Simulation summary

formula & case & theory & remark & initial-state ΔBE(In 1s) vs. the In mean in the defect-free film [eV] & ΔE_B(In 1s, initial state) with respect to the same site in the defect-free cell [eV] \\
\hline
InGaZnO4 (amorphous) & In atom (bonded to 6 O; 3.94 Å from the defect) at an O vacancy (charge 0; the missing O was bonded to 3 In and 1 Zn; nearest metals In at 1.7 Å, Zn at 1.7 Å, In at 2.3 Å, In at 2.6 Å and Ga at 3.6 Å) & DFT-r2SCAN & not checked against measurements; a learned potential made the glass; with the core hole its sign may differ & 0.02 & -0.03 \\